Computed values

r²SCAN gives monoclinic GeNb2Si5Ti (space group C2) a mean distance from Ge to its 10 nearest neighbours of 2.711 Å and a mean distance from Si to its 10 nearest neighbours of 2.699 Å.